First-principles data

- ordered MnSe<sub>0.125</sub>Te<sub>0.875</sub> [P3m1]: r2SCAN+rVV10 (remark: not the ground state) net magnetic moment 2.50 μB/atom
- Cu<sub>2</sub>ScAlO<sub>4</sub> [R-3m], 1/1 superlattice: HSE06 hybrid DFT calculated band gap 3.38 eV